r²SCAN ΔSCF on r²SCAN+rVV10 geometries run on Si-terminated bare CoSi2(111) surface (outermost trilayer Si-Co-Si), Cl atom (bonded to Si of the surface) of reacted MoOCl4 (split into Cl2MoO (on Co and Si), Cl (on Si) and Cl (on Co and Si)), areal coverage of 0.91 per square nanometer (remark: not checked against measurements; other products may be lower) finished: ΔBE(Cl 2p3/2) vs. Cl bonded to Mo in MoOCl4(g) (adsorbate-free surface work function Φ added) = -2.18 eV, Cl 2p3/2 BE shift, initial-state part (adsorbate-free surface WF added, reference: Cl bonded to Mo in gas-phase MoOCl4) = -0.59 eV, electronic relaxation part of the work-function-corrected chlorine 2p3/2 XPS shift vs. Cl attached to Mo in MoOCl4 vapour (Φ of the adsorbate-free surface added) = -1.59 eV
rev-vdW-DF2//r²SCAN+rVV10 run on α-cristobalite SiO2(101) with 4.9 single silanols per nm², etch step (*NH)2(*O)SiF + H(g) → (*NH)2SiHF + *O• (H• breaking the Si-O back bond, from the Si side; NH in place of two of the site's O neighbours), 1.63 nm² cell (remark: r2SCAN+rVV10 missed its lab check on barriers; a lower path may exist; semilocal DFT tends to lower or remove radicals' barriers; the saddle may be that of another motion) finished: barrier height ΔE‡ above the adsorbed pre-reaction complex = 1.98 eV, relative TS energy (separated reactants = 0) = 1.89 eV, reverse barrier (from the adsorbed state) = 1.15 eV, overall energy barrier (largest rise from any state to a later one) = 1.98 eV